First-principles data

1. the (111) twin boundary in C54 TiSi2, with a the shortest axis and c the longest: RPBE (remark: not checked against measurements; the cut leaves faces that lie above the crystal's plain ones) work of separation (W_sep) 2.54 J/m^2
2. the Σ31 (651)[-111] symmetric tilt grain boundary in diamond-cubic Si: HSE06 (remark: not checked against measurements; may depend on the cell's size) work of separation (W_sep) 2.80 J/m^2
3. the (11-26)[1-100] symmetric tilt grain boundary in hcp Re: r²SCAN (remark: not checked against measurements) work of separation (W_sep) 5.56 J/m^2
4. Σ77 (8-23)[11-2] symmetric tilt grain boundary in fcc Al: PBEsol (remark: not checked against measurements) work of separation (W_sep) 1.83 J/m^2
5. (413) twin boundary of C11b-WSi2: r²SCAN (remark: not checked against measurements) work of separation (W_sep) 3.23 J/m^2
6. Σ3 (55-1)/(117)[1-10] asymmetric tilt grain boundary in fluorite NiSi2: r²SCAN (remark: not checked against measurements; the cut leaves faces that lie above the crystal's plain ones) work of separation (W_sep) 2.28 J/m^2
7. Σ99 (557)[1-10] symmetric tilt grain boundary in diamond-cubic C: r²SCAN (remark: not checked against measurements; a lower structure may exist) work of separation (W_sep) 6.64 J/m^2
8. interlayer of carbon (3.3 atoms/nm²) sandwiched between the Al-terminated and Al2-terminated (110) surfaces of θ-phase CuAl2, layers listed bottom to top, close-packed directions aligned: RPBE (remark: the same calculation in r2SCAN missed its lab check; an idealized interface) work of separation at the weakest cut 1.79 J/m^2